Calculated properties

compound, space group, functional, remark, result
K2ScHBr6, P-1, r2SCAN+rVV10, -, occupied Br 4p band centre relative to the VBM -1.35 eV
Sc2CoCuGa4, Amm2, r2SCAN, -, plasma energy 3.64 eV; √⟨v_F²⟩ 4.51 ×10⁵ m/s; product of resistivity and mean free path 17.4 ×10⁻¹⁶ Ω m²; minimum plasma energy ħω_p 2.64 eV; max. plasma freq. 4.55 eV; product of resistivity and electron mean free path along the most favourable axis 11.2 ×10⁻¹⁶ Ω m²
Sr4Ga(CN2)N3, P21/c, r2SCAN, -, pressure coefficient of the band gap dE_g/dP 81.3 meV/GPa; calculated slope of E_g versus the natural logarithm of volume -4.90 eV; calculated direct-gap volume deformation potential a_V -4.88 eV; bulk modulus 60.2 GPa
MoPt14Cu, P4/mmm, r2SCAN, -, plasma energy 4.48 eV; √⟨v_F²⟩ 3.11 ×10⁵ m/s; product of resistivity and mean free path 8.87 ×10⁻¹⁶ Ω m²; minimum plasma energy ħω_p 3.52 eV; max. plasma freq. 4.89 eV; product of resistivity and electron mean free path along the most favourable axis 7.92 ×10⁻¹⁶ Ω m²
Ba2CuAs2, C2/m, r2SCAN+rVV10, -, ΔH_f -1.04 eV atom⁻¹
Au7Ge, Fm-3m, r2SCAN, "metallic, and in good metals electrons carry most of the heat", bulk modulus divided by modulus of rigidity 8.60; longitudinal speed of sound 3.07 km/s; v_t 0.97 km/s; average elastic wave velocity v_m 1.11 km/s; T_Debye 127 K; minimum phonon thermal conductivity 0.41 W m⁻¹ K⁻¹
Sr2MgAu3In4, P-4m2, r2SCAN, -, CIE 1976 lightness 81; a* coordinate in CIELAB color space 5; CIELAB b* 10; chroma in the CIE L*a*b* colour space 11
Y2RuAl, P4/mmm, r2SCAN, -, ρλ figure of merit along the worst transport axis 15.2 ×10⁻¹⁶ Ω m²
YNiBN, P4/nmm, r2SCAN, -, modulus of elasticity in shear 113 GPa; elastic modulus (E) 284 GPa; Poisson's ratio ν 0.26; density 6.31 g/cc; bulk modulus 193 GPa; universal anisotropic index 0.30
AgSb2Te3, Immm, r2SCAN+rVV10, -, "ħω_p (intraband, unscreened) 5.88 eV; smallest principal value of unscreened ħω_p 3.84 eV; lowest plasmon excitation energy 6.35 eV; plasmonic FOM (−Re ε/Im ε) at 633 nm 0.69; solar absorptivity of the opaque material 24 %; fraction of daylight transmitted by a 10-nm-thick film 13 %"
Li2TlBi3S6, C2/m, r2SCAN, -, electron DOS mass m_de 0.26 m₀; conduction band effective density of states N_c at 300 K 3.3e+18 cm^-3; energy distance from the lowest conduction band to the next 1.06 eV; effective mass of a hole (m*_h) 0.39 m₀; effective hole mass for density of states calculations 0.78 m₀; VB effective density of states at 300 K 1.7e+19 cm^-3
SrMg2RhGa, P4/mmm, r2SCAN, -, magnetization 0.034 T; spin polarization ratio at the Fermi level 41 %
Nb4InB2P, P-6m2, r2SCAN, "metallic, and in good metals electrons carry most of the heat", bulk modulus divided by modulus of rigidity 1.62; longitudinal speed of sound 6.60 km/s; v_t 3.84 km/s; average elastic wave velocity v_m 4.26 km/s; T_Debye 510 K; minimum phonon thermal conductivity 1.3 W m⁻¹ K⁻¹
ThGeN, P21/m, r2SCAN, -, fraction of daylight transmitted by a 10-nm-thick film 42 %; width of the photon-energy range with hyperbolic dispersion 0.60 eV; average interband ε₂ between 800 and 2500 nm 1.7
MgRhPdSb, F-43m, r2SCAN, -, interband contribution to ε_2 at 0.5 eV 46; interband contribution to ε_2 at 0.75 eV 20; interband contribution to ε_2 at 1 eV 11; interband contribution to ε_2 at 1.25 eV 6.7; interband contribution to ε_2 at 1.5 eV 6.6; interband contribution to ε_2 at 2 eV 7.1
C11H14O3S2, P21, r2SCAN+rVV10, -, electron effective mass m_e* along the b direction 4.0 m₀; electron effective mass along a direction 9° from [10−1] 38 m₀